| Compound | System | Functional | Remark | Height of N relative to the top atomic plane of the clean surface [angstrom] | d_min(N–Ru) [angstrom] | Shortest distance from this nitrogen atom to another nitrogen atom of the layer [angstrom] | net Bader charge of N [e] |
|---|---|---|---|---|---|---|---|
| the transition state for diffusion of N into the Ru(10-11) surface | the most weakly bound atom of an adsorbed layer of 10.6 N atoms/nm² (7 per cell), with the others left on the surface, between its most stable site on the surface and that up to 2.15 Å deep | rev-vdW-DF2 | the highest saddle may be that of a move along the surface | 0.35 | 1.90 | 2.36 | -0.90 |